Crystal, Space group, System, Functional, Remark, Computed widest DOS gap near the Fermi level EF [eV], Computed gap between the highest occupied and lowest unoccupied levels [eV], experiment
Ag2CdGeS4, Pna21, "Pb substituting for Ge, 1 in 4", HSE06, -, 1.465, 1.465, "undoped Ag2CdGeS4 (orthorhombic, Pna2_1, Pna21): band gap = 2.32 eV"
SrCuW2O8, #2, "substitutional La impurity at the Sr site (La_Sr), 1 out of 4", revM11, doubtful, 5.806, 5.806, -
Sc2In3GaN6, #156, "neutral Ga antisite on the Sc site (Ga_Sc) (site 1 of 2), 36-atom simulation cell", mBJ, -, 2.306, 2.306, -
stannite Cu2ZnSiTe4, -, -, HSE06, -, 1.105, 1.105, "band gap = 1.47 eV (stannite, 300 K, direct)"